Computed values

DFT (PBEsol) predicts that the band of the bend of SiH bonded to three Si (2 modes per cell) at the reacting site before the step H* + H* → H2(g) (at neighbouring atoms of two dimers in one row (Si-H and Ge-H)) on otherwise bare Si(001)-2×1 (in-plane cell area of 2.4 nm²) (remark: not checked against measurements) has an infrared band strength per cell for out-of-plane polarisation of 0.0 km/mol.
r2SCAN+rVV10 predicts that the band of the scissor of SiH2 bonded to I and O (one mode per cell) at the reacting site before the step O-SiH2I* + H2O → O-SiH2(OH)* + HI (earlier: SiH2I2 binds at O-H and loses I as HI) on low-cristobalite SiO2(101) (single-silanol coverage: 4.9 nm⁻²) (in-plane cell area of 1.6 nm²) (remark: not checked against measurements) has an infrared band strength per cell for out-of-plane polarisation of 7.5 km/mol.